DFT results

Crystal; System; Theory; Remark; Result
H interstitial in amorphous In-Sn-Zn-O (In:Sn:Zn = 3:1:2); 145-atom sample no. 4; r²SCAN; "a learned potential made the glass; not checked against measurements"; "average energy across every O site relative to the most stable form found, +1 charge state 0.61 eV; standard deviation of the energy distribution over all O sites, +1 charge state 0.39 eV"
low-density amorphous InGaZnO4 (5.53 g/cm³) with an O vacancy; 168-atom sample no. 1; r²SCAN; "a learned potential made the glass; not checked against measurements"; "mean relative energy of all O-site configurations, each locally relaxed only, vs. the lowest-energy structure found, charge +2 1.63 eV; std. dev. of the energy over all O sites, charge +2, locally relaxed structures 0.73 eV"
H interstitial in amorphous In-Ga-Zn-O (In:Ga:Zn = 5:1:3); 168-atom sample no. 5; r²SCAN; "a learned potential made the glass; not checked against measurements"; "average energy across every O site relative to the most stable form found, +1 charge state 1.17 eV; standard deviation of the energy distribution over all O sites, +1 charge state 0.39 eV"
H interstitial in amorphous In-Ga-Zn-O (In:Ga:Zn = 1:2:1); 171-atom sample no. 2; r²SCAN; "a learned potential made the glass; not checked against measurements"; "average energy across every O site relative to the most stable form found, +1 charge state 0.99 eV; standard deviation of the energy distribution over all O sites, +1 charge state 0.38 eV"
interstitial H in amorphous In-Ga-Zn oxide (In:Ga:Zn = 3:2:1); 174-atom sample no. 4; r²SCAN; "a learned potential made the glass; not checked against measurements"; "average energy across every O site relative to the most stable form found, +1 charge state 0.85 eV; standard deviation of the energy distribution over all O sites, +1 charge state 0.39 eV"
missing oxygen atom in amorphous In-Zn oxide with an In-to-Zn atomic ratio of 1:2; 156-atom sample no. 4; r²SCAN; "a learned potential made the glass; not checked against measurements"; "mean relative energy of all O-site configurations, each locally relaxed only, vs. the lowest-energy structure found, charge +2 1.41 eV; std. dev. of the energy over all O sites, charge +2, locally relaxed structures 0.63 eV"
H interstitial in amorphous Ga-Zn-O (Ga:Zn = 1:1); 162-atom sample no. 4; r²SCAN; "a learned potential made the glass; not checked against measurements"; "average energy across every O site relative to the most stable form found, +1 charge state 0.75 eV; standard deviation of the energy distribution over all O sites, +1 charge state 0.35 eV"
missing oxygen atom in amorphous Ga-Zn oxide with an Ga-to-Zn atomic ratio of 2:1; 168-atom sample no. 5; r²SCAN; "a learned potential made the glass; not checked against measurements"; "mean relative energy of all O-site configurations, each locally relaxed only, vs. the lowest-energy structure found, charge +2 1.94 eV; std. dev. of the energy over all O sites, charge +2, locally relaxed structures 0.79 eV"
oxygen vacancy in amorphous In–Ga–Zn–O (In:Ga:Zn = 1:3:2); 168-atom sample no. 4; r²SCAN; "a learned potential made the glass; not checked against measurements"; "mean relative energy of all O-site configurations, each locally relaxed only, vs. the lowest-energy structure found, charge +2 2.04 eV; std. dev. of the energy over all O sites, charge +2, locally relaxed structures 0.84 eV"
interstitial H in amorphous Ga-Zn oxide (Ga:Zn = 5:1); 174-atom sample no. 6; r²SCAN; "a learned potential made the glass; not checked against measurements"; "average energy across every O site relative to the most stable form found, +1 charge state 1.37 eV; standard deviation of the energy distribution over all O sites, +1 charge state 0.41 eV"
oxygen vacancy in amorphous In–Ga–Zn–O (In:Ga:Zn = 2:1:3); 162-atom sample no. 2; r²SCAN; "a learned potential made the glass; not checked against measurements"; "mean relative energy of all O-site configurations, each locally relaxed only, vs. the lowest-energy structure found, charge +2 1.56 eV; std. dev. of the energy over all O sites, charge +2, locally relaxed structures 0.73 eV"
interstitial H in amorphous In-Ga-Zn oxide (In:Ga:Zn = 4:1:1); 174-atom sample no. 4; r²SCAN; "a learned potential made the glass; not checked against measurements"; "average energy across every O site relative to the most stable form found, +1 charge state 0.99 eV; standard deviation of the energy distribution over all O sites, +1 charge state 0.39 eV"
H interstitial in amorphous In-Ga-O (In:Ga = 1:1); 180-atom sample no. 8; r²SCAN; "a learned potential made the glass; not checked against measurements"; "average energy across every O site relative to the most stable form found, +1 charge state 0.94 eV; standard deviation of the energy distribution over all O sites, +1 charge state 0.37 eV"
missing oxygen atom in amorphous Ga-Zn oxide with an Ga-to-Zn atomic ratio of 1:2; 156-atom sample no. 5; r²SCAN; "a learned potential made the glass; not checked against measurements"; "mean relative energy of all O-site configurations, each locally relaxed only, vs. the lowest-energy structure found, charge +2 1.66 eV; std. dev. of the energy over all O sites, charge +2, locally relaxed structures 0.77 eV"
missing oxygen atom in amorphous In-Ga oxide with an In-to-Ga atomic ratio of 3:1; 180-atom sample no. 7; r²SCAN; "a learned potential made the glass; not checked against measurements"; "mean relative energy of all O-site configurations, each locally relaxed only, vs. the lowest-energy structure found, charge +2 1.81 eV; std. dev. of the energy over all O sites, charge +2, locally relaxed structures 0.69 eV"
H interstitial in amorphous In-Zn-O (In:Zn = 5:1); 174-atom sample no. 4; r²SCAN; "a learned potential made the glass; not checked against measurements"; "average energy across every O site relative to the most stable form found, +1 charge state 0.93 eV; standard deviation of the energy distribution over all O sites, +1 charge state 0.38 eV"